Simulation summary

1. Ge3S4Te2 (P3m1): rev-vdW-DF2 energy of formation -0.2 eV per atom
2. Al8Ni3Rh3Ru2 (P4/mmm), P4/mmm order with 50% unlike pairs: hybrid DFT (HSE06) (remark: doubtful: it includes the strain energy of another functional's geometry) energy of formation -1.0 eV per atom
3. S3Sc4Te3 (Cm): PET-OMat-S+D3(BJ) (machine-learned potential) bulk modulus 38 GPa
4. Cu9GeIn2 (I4/mmm), I4/mmm order with 56% unlike pairs: SG4 (remark: doubtful: it includes the strain energy of another functional's geometry) energy relative to the P4/mmm order 3.939 meV/atom
5. CsH3Sr (Pm-3m): DFT (LDA) lowest optical phonon at the zone centre (negative if imaginary) 68.73 cm⁻¹, mean electronic relative permittivity 3.628, long-wavelength refractive index (mean over directions) 1.905, birefringence (extraordinary less ordinary index) 0.000
6. CoInNi2Sb (P3m1): DFT-PBEsol lowest optical phonon at the zone centre (negative if imaginary) 80.25 cm⁻¹
7. Ag3Nb2Pt (Pmm2): PET-OMat-S (machine-learned potential) bulk modulus 152 GPa
8. AtI3N4Zr4 (P-1): SOGGA (remark: doubtful: it includes the strain energy of another functional's geometry) energy of formation -1.6 eV per atom
9. O2Zr (Pnma): revTPSS mean electron mass 0.76 electron masses
10. H5InRb2 (P4/mmm): DFT-PBEsol (remark: without LO-TO splitting) top optical phonon 1329 cm⁻¹
11. LaAg2AlPb (I41/amd): DFT (r2SCAN) volume 24 Å³ per atom
12. O6Pb2SnTi (P4/mmm): DFT (r2SCAN) lattice constant a 4.021 Å, lattice constant c 7.995 Å, density 8.696 g/cm³, mean distance to the nearest neighbour 2.140 Å
13. FeLiSe2 (R-3m): DFT (r2SCAN) (remark: doubtful) density of states within about 0.2 eV of the Fermi level 0.612 states/eV per atom, largest spin moment on one atom 3.724 μB
14. AsCo2MgP (Fmm2), Fmm2 order: DFT-PBEsol net moment 0.2 μB per atom
15. NiO2Rb3 (P42/mnm), spins ferromagnetic: MS-B86bl calculated band gap 0.8 eV
16. O6Pb2ScTa (P4/mcc): hybrid DFT (HSE06) calculated band gap 3.2 eV
17. AlSb5Y4 (I4/m): mBEEF (remark: doubtful: it includes the strain energy of another functional's geometry) energy of formation -0.9 eV per atom
18. MgPbSSe (R-3m), R3m order with 12% unlike pairs: hybrid DFT (HSE06) density 6.120 g/cm³, mean distance to the nearest neighbour 2.824 Å, lattice constant a 4.001 Å, lattice constant c 80.45 Å
19. PbS3Se2Zn4 (Imm2): hybrid DFT (HSE06) calculated band gap 1.8 eV
20. Al3Co8Fe4Si (Pm-3m): DFT (r2SCAN) volume 11 Å³ per atom
21. AsSSbTe2 (Imm2): SevenNet-l3i5 (machine-learned potential) volume 28 Å³ per atom
22. C6H8As2O4S (P21/m): rev-vdW-DF2 hole mass (harmonic mean over directions) 0.702 m_e
23. As4Hf2Ni4Zr (I-42m), on the lattice of Hf2ZrNi4Sb4: HISS (remark: doubtful) mean electron mass 0.45 electron masses
24. Ba2OSn2Y2 (I4/mmm): MACE-MPA-0+D3(BJ) (machine-learned potential) (remark: without LO-TO splitting) top optical phonon 297 cm⁻¹
25. AgNi (Pmma): DFT (r2SCAN) density of states within about 0.2 eV of the Fermi level 0.947 states/eV per atom, spin polarisation near the Fermi level -66.77 %, largest spin moment on one atom 0.551 μB
26. HfTaO4 (C2/m): DFT (r2SCAN) volume 14 Å³ per atom
27. C12H18P2O5 (P1), at 1.5 GPa: rVV10 lattice constant a 4.528 Å, lattice constant b 5.518 Å, lattice constant c 13.26 Å, density 1.611 g/cm³, mean distance to the nearest neighbour 1.110 Å
28. Hf6MnPd4Ti (I4mm), +3% shear strain between [110] and [001]: DFT-PBEsol (remark: not the ground state) mean distance to the nearest neighbour 2.737 Å, shortest distance from Ti to its first shell of neighbours 2.630 Å, longest distance from Ti to its first shell of neighbours 3.386 Å
29. As7In8Sb (P-4m2), +3.6% biaxial strain in the (001) plane: DFT (r2SCAN) strain normal to the (001) plane -4.148 %
30. EuPt (Cmcm): optPBE-vdW mean Fermi velocity 0.529 10⁵ m/s, spin polarisation near the Fermi level 94.77 %, largest spin moment on one atom 6.478 μB
31. InPd4Sc2Zn (R-3m): PET-OMAD-S (machine-learned potential) energy of formation -0.8 eV per atom
32. Cs2MgSnP2 (P-4m2): DFT-PBEsol density of states within about 0.2 eV of the Fermi level 0.398 states/eV per atom